First-principles data

ilmenite CdSnO3 [R-3], (11-20) surface, 11.0 Å film
functional: GGA-PBE
E_vac − E_CBM: 5.68 eV

tetragonal LiCuO [I4/mmm], Zn-on-Li substitution, 1 of 12 replaced
functional: PET-MAD-S 1.6 (machine-learned potential)
substitution energy: 2.16 eV

orthorhombic RuTiO₄(0 1 0) surface [Cmmm], slab thickness = 13.3 Å
functional: GGA-PBE
net spin moment: 0.22 μB per atom

rocksalt CaSe(0 0 1) surface, slab thickness = 8.8 Å
functional: r2SCAN meta-GGA
ionization potential: 4.96 eV

monoclinic Cu₂Cd₃Sn₃O₈ [C2], Ag-on-Sn substitution (site 2 of 2), 1 of 6 replaced
functional: r2SCAN+D3(BJ)
calculated max. energy gap near EF: 0.412 eV
calculated energy of the lowest unoccupied state relative to the highest occupied state: 0.000 eV

zinc-blende CuCl [F-43m], (110) surface, 7.5 Å film
functional: HSE06 hybrid DFT
calculated smallest valence-to-conduction band gap at the same k-point: 3.313 eV
observed: bulk CuCl (F-43m): band gap = 3.4 eV (0 K)

BC8 Ge(1 1 0) surface, 7.4 Å thick hydrogen-passivated film
functional: r2SCAN meta-GGA
E_vac − E_CBM: 3.77 eV

monoclinic ordered Ta₀.₅Nb₀.₅P [Cm]
functional: PET-OMat-S (machine-learned potential)
bulk modulus B: 198 GPa